Simulation summary

ZrSn2 [P6222], (0001) surface
functional: r²SCAN
surface energy: 1.29 J/m²

La(HCO$_2$)$_3$ [R3m]
functional: DD-r2SCANH with spin-orbit coupling
calculated band gap: 8.10 eV

Ga$_4$AlSb$_5$ [R3m]
functional: HSE06
calculated least direct gap: 0.97 eV
experimental value: Al0.2Ga0.8Sb (alloy, F-43m): band gap = 0.94 eV (300 K, cast ingot, p-type 8.6e17 to 2.8e18 cm-3, optical)

Y$_7$Ni$_4$SbF$_{32}$ [Cm]
functional: r2SCAN+U
volume: 13.0 Å³ per atom

Cu5Au3 [Cmmm]
functional: r²SCAN
formation energy: -0.04 eV per atom

Co$_{21}$Ga$_2$B$_6$ [Fm$\bar{3}$m], (111) surface
functional: r²SCAN
surface energy: 2.21 J/m²

Mn$_6$AlSi [C2/m]
functional: r²SCAN
volume: 13.2 Å³ per atom

CuAu-I-type MnPd, (101) surface
functional: r²SCAN
adsorption energy of CO by r2SCAN: -1.167 eV

La$_5$Mo$_2$O$_{12}$ [C2/m]
functional: r2SCAN+rVV10
remark: the magnetic order is undecided
net magnetic moment: 0.05 μB per atom

Ti$_3$NbSn$_2$C$_2$ [P3m1]
functional: r2SCAN+rVV10
net magnetic moment: 0.00 μB per atom

Ag2SiSe3 [Cmc21]
functional: r2SCAN+rVV10
net magnetic moment: 0.00 μB per atom

NaTaWO6 [Imma]
functional: r2SCAN+rVV10
volume: 15.3 Å³ per atom

Ba$_2$BiF$_2$ [I4/mmm], (100) surface
functional: r²SCAN
work function: 2.21 eV

Er$_2$CoGa$_3$ [P6$_3$/mmc], (10$\bar{1}$0) surface
functional: r²SCAN
surface energy: 1.67 J/m²

TaGe [P213], (201) surface
functional: r²SCAN
work function: 4.34 eV

BiP$_5$ [P$\bar{1}$]
functional: r2SCAN+rVV10
volume: 22.1 Å³ per atom